Calculated properties

When (tert-butyl)phosphine adsorbed on OH-terminated amorphous SiO$_{2}$ (4.1 OH nm⁻²) (surface cell area 1.45 nm²) is calculated with r2SCAN+rVV10 (remark: one patch of a glass that a learned potential made; the slab has a lower form), the shift in the slab cell's dipole moment caused by adsorption (positive end towards vacuum counted as positive) is 0.07 e Å, the zero-point correction to the adsorption energy, ΔE$_{ZPE}$ is 0.04 eV and the entropy of adsorption in the harmonic approximation at 250 °C and 1 bar is -163 J/(mol K).